Calculations on Fe3IrPd2 in Cmmm with r2SCAN yield an E_form of -0.10 eV/atom.
With r²SCAN+rVV10, we obtain for arsenic trifluoride in Ama2 an E_form of -2.29 eV/atom.